DFT results

Fm-3m Ag(110) on top of F-43m InP(110)
functional: r²SCAN+rVV10
shortest distance across: 2.46 Å
interface dipole: -0.573 eV

P63/mmc TaS2(0001) on Pnma LaYO3(110), fit 2
functional: r²SCAN+rVV10
shortest distance across: 3.07 Å
interface dipole: 1.74 eV

P-6m2 WC(10-10) on I-42m Cu2HgSiTe4(001)
functional: r²SCAN+rVV10
shortest distance across: 2.09 Å
interface dipole: 0.838 eV

Cmce P(010) on R-3m NiCl2(0001)
functional: r²SCAN+rVV10
work of separation: 0.259 J/m²
shortest distance across: 3.50 Å
interface dipole: -0.359 eV

α-antimony telluride
functional: HSE06
calculated band gap: 0.64 eV
measured: band gap 0.3 eV (300 K)

Cmcm Ca$_3$VN$_3$(010) on top of P6$_3$/mmc MoSe$_2$(0001)
functional: r²SCAN+rVV10
work of separation: 0.643 J/m²
shortest distance across: 3.11 Å
interface dipole: -2.04 eV

F-43m AgI(110) on top of F-43m CdTe(110)
functional: r²SCAN+rVV10
work of separation: 0.553 J/m²
shortest distance across: 2.72 Å
interface dipole: 0.391 eV

Fm-3m Ag(100) on P21/m ZrSe3(001)
functional: r²SCAN+rVV10 with HSE06 band edges
remark: this method failed a lab check: a barrier's change between two metals on one substrate
electron barrier: 0.219 eV
hole barrier: 0.727 eV

Pnma SrCaSi(100) on a Pnma ScAlO$_3$(110) substrate
functional: r²SCAN+rVV10 with HSE06 band edges
valence offset (film less substrate): 3.58 eV
conduction offset (film less substrate): -2.12 eV

junction between Al$_{0.4375}$Ga$_{0.5625}$As$_{0.3125}$Sb$_{0.6875}$ and In$_{0.5625}$Al$_{0.1875}$Ga$_{0.25}$As$_{0.625}$Sb$_{0.375}$, coherently strained to (001)-oriented GaSb
functional: HSE06 with spin–orbit coupling
electron barrier from the first layer into the second: -0.546 eV
hole barrier from the first layer into the second: 0.131 eV
calculated first layer's gap: 0.940 eV
calculated second layer's gap: 0.524 eV

P-4m2 Ga2AsP(001) [zincblende (100)] on I-4 Cu2ZnSnS4(001), fit 2
functional: r²SCAN+rVV10 with HSE06 band edges
valence offset (film less substrate): 0.301 eV
conduction offset (film less substrate): 0.731 eV

Fm-3m Na$_2$S(111) on a R-3c Al$_2$O$_3$(0001) substrate
functional: r²SCAN+rVV10 with HSE06 band edges
valence offset (film less substrate): 0.157 eV
conduction offset (film less substrate): -4.45 eV